{"compound": "rhombohedral MoRe", "space_group": "R-3m, #166", "system": "neutral molybdenum vacancy, 32-atom cell, Mo-rich", "method": "PET-OMAD-S (machine-learned potential)", "ΔE_f [eV]": 2.6}
{"compound": "orthorhombic Ti2TaNbAl12", "space_group": "Pmmm, #47", "system": "neutral aluminum vacancy (site 6 of 6), 32-atom cell, from the pure elements", "method": "PET-OMat-S (machine-learned potential)", "ΔE_f [eV]": 2.2}
{"compound": "Hf3Cu4Ge2", "space_group": "P-62m", "system": "neutral C interstitial, 27-atom cell, from the pure elements", "method": "LAK", "remark": "doubtful: it includes the strain energy of another functional's geometry", "ΔE_f [eV]": 1.0}
{"compound": "trigonal CdAs2O6 (cadmium metaarsenate)", "space_group": "P-31m, #162", "system": "neutral arsenic vacancy, 27-atom cell, from the pure elements", "method": "PBEsol+D3(BJ)", "ΔE_f [eV]": 12.2}
{"compound": "orthorhombic Cd2Zn2S3Se", "space_group": "Pmm2, #25", "system": "neutral sulfur vacancy (next to 2 Cd and 2 Zn), 32-atom cell, from the pure elements", "method": "MACE-MPA-0+D3(BJ) (machine-learned potential)", "ΔE_f [eV]": 3.3}
{"compound": "trigonal ZrTiN2", "space_group": "P3m1, #156", "system": "neutral interstitial nitrogen, 36-atom cell, from the pure elements", "method": "DFT-PBEsol", "remark": "doubtful: it includes the strain energy of another functional's geometry", "ΔE_f [eV]": 2.4}
{"compound": "tetragonal NaZnAs", "space_group": "P4/nmm, #129", "system": "neutral arsenic-on-sodium antisite, 24-atom cell, from the pure elements", "method": "rSCAN", "remark": "doubtful: it includes the strain energy of another functional's geometry", "ΔE_f [eV]": 2.6}
{"compound": "trigonal Al2AsSb", "space_group": "P3m1, #156", "system": "neutral aluminum vacancy (next to 1 As and 3 Sb), 36-atom cell, from the pure elements", "method": "r2SCAN+rVV10", "remark": "doubtful: it includes the strain energy of another functional's geometry", "ΔE_f [eV]": 2.5}
{"compound": "monoclinic In6SbAs4P", "space_group": "Cm, #8", "system": "neutral interstitial antimony, 36-atom cell, from the pure elements", "method": "DFT-PBE", "remark": "doubtful: it includes the strain energy of another functional's geometry", "ΔE_f [eV]": 3.1}
{"compound": "rhombohedral ScInAl2O6", "space_group": "R3, #146", "system": "neutral indium vacancy, 40-atom cell, from the pure elements", "method": "DFT-PBE", "ΔE_f [eV]": 7.6}
{"compound": "2H-silicon carbide", "space_group": "P63mc, #186", "system": "neutral carbon vacancy, 48-atom cell, Si-rich", "method": "DFT-PBEsol", "ΔE_f [eV]": 4.4}
{"compound": "rhombohedral Na6TlBi", "space_group": "R-3m, #166", "system": "neutral bismuth vacancy, 32-atom cell, from the pure elements", "method": "PET-OMat-S (machine-learned potential)", "ΔE_f [eV]": 1.6}
{"compound": "rhombohedral Li2NbBiO6", "space_group": "R3, #146", "system": "neutral lithium-on-niobium antisite, 40-atom cell, from the pure elements", "method": "DFT-PBEsol", "ΔE_f [eV]": 11.4}
{"compound": "monoclinic ZnS (zinc sulphide)", "space_group": "Cm, #8", "system": "neutral sulfur vacancy (site 5 of 5), 30-atom cell, S-rich", "method": "SevenNet-l3i5 (machine-learned potential)", "ΔE_f [eV]": 4.0}
{"compound": "cubic ZnO (zinc(II) oxide)", "space_group": "F-43m, #216", "system": "neutral oxygen vacancy, 32-atom cell, O-rich", "method": "DFT-PBEsol", "ΔE_f [eV]": 3.8}
{"compound": "willemite-II Si3N4", "space_group": "I-43d", "system": "neutral N interstitial, 28-atom cell, N-rich", "method": "DFT-PBE", "remark": "doubtful", "ΔE_f [eV]": 5.0}
{"compound": "TiMo3N4", "space_group": "P-6m2", "system": "neutral N vacancy (next to 3 Mo and 3 Ti), 32-atom cell, from the pure elements", "method": "PW91", "remark": "doubtful: it includes the strain energy of another functional's geometry", "ΔE_f [eV]": 2.8}
{"compound": "monoclinic W2Mo2S3Se5", "space_group": "Pm, #6", "system": "neutral sulfur vacancy (site 1 of 3), 24-atom cell, from the pure elements", "method": "PBE+D3(BJ)", "ΔE_f [eV]": 3.6}
{"compound": "trigonal TaWMoN3", "space_group": "P3m1, #156", "system": "neutral tantalum vacancy, 24-atom cell, from the pure elements", "method": "DFT (LDA)", "remark": "doubtful: it includes the strain energy of another functional's geometry", "ΔE_f [eV]": 1.9}
{"compound": "Mg4P2Se", "space_group": "P4/mmm", "system": "neutral Se interstitial, 28-atom cell, from the pure elements", "method": "DFT-PBE", "ΔE_f [eV]": -2.5}
{"compound": "Pb6SiO8", "space_group": "P63mc", "system": "neutral Li interstitial, 30-atom cell, from the pure elements", "method": "SevenNet-0 (machine-learned potential)", "ΔE_f [eV]": -2.0}
{"compound": "Li2ZrN2", "space_group": "P-3m1", "system": "neutral N vacancy, 45-atom cell, from the pure elements", "method": "MACE-MPA-0 (machine-learned potential)", "ΔE_f [eV]": 2.8}
{"compound": "BaSrTi2O6", "space_group": "I4mm", "system": "neutral Ti vacancy, 30-atom cell, from the pure elements", "method": "DFT-PBEsol", "ΔE_f [eV]": 14.9}
{"compound": "tetragonal Zr2GeSiO8", "space_group": "I-4, #82", "system": "neutral silicon-on-zirconium antisite (site 1 of 2), 24-atom cell, from the pure elements", "method": "SevenNet-l3i5 (machine-learned potential)", "ΔE_f [eV]": 6.1}
{"compound": "MoSSe", "system": "neutral sulfur vacancy in a sheet, 36-atom cell, from the pure elements", "method": "MACE-MPA-0 (machine-learned potential)", "ΔE_f [eV]": 2.8}
{"compound": "rhombohedral LiCrSSe", "space_group": "R3m, #160", "system": "neutral interstitial lithium, 28-atom cell, from the pure elements", "method": "WC", "remark": "doubtful: it includes the strain energy of another functional's geometry", "ΔE_f [eV]": -0.1}
{"compound": "trigonal TaNbVN3", "space_group": "P3, #143", "system": "neutral vanadium-on-tantalum antisite, 36-atom cell, from the pure elements", "method": "DFT (r2SCAN)", "ΔE_f [eV]": 0.5}
{"compound": "hexagonal WMoS4", "space_group": "P-6m2, #187", "system": "neutral sulfur vacancy (next to 3 Mo), 24-atom cell, from the pure elements", "method": "PBE+D3(BJ)", "ΔE_f [eV]": 3.3}
{"compound": "trigonal Hg3Zn3Se3Te2S", "space_group": "P31m, #157", "system": "neutral mercury-on-zinc antisite, 36-atom cell, from the pure elements", "method": "DFT-PBE", "ΔE_f [eV]": 0.8}
{"compound": "orthorhombic Pd5Al3", "space_group": "Pbam, #55", "system": "neutral aluminum-on-palladium antisite (next to 6 Al and 7 Pd), 32-atom cell, Al-rich", "method": "RPBE", "remark": "doubtful: it includes the strain energy of another functional's geometry", "ΔE_f [eV]": -0.2}
{"compound": "sinoite (disilicon dinitride oxide)", "system": "neutral interstitial copper, 30-atom cell, from the pure elements", "method": "WC", "remark": "doubtful: it includes the strain energy of another functional's geometry", "ΔE_f [eV]": 4.0}
{"compound": "monoclinic SnSi4", "space_group": "Cm, #8", "system": "neutral silicon vacancy (site 7 of 8), 30-atom cell, Si-rich", "method": "DFT-PBE", "remark": "doubtful: it includes the strain energy of another functional's geometry", "ΔE_f [eV]": 1.2}